Zr2TeSe3, ultrathin sheet by HSE06 hybrid DFT (remark: doubtful: the step to a band edge, which was taken from another method's bands, may not hold here) → electron affinity 4.94 eV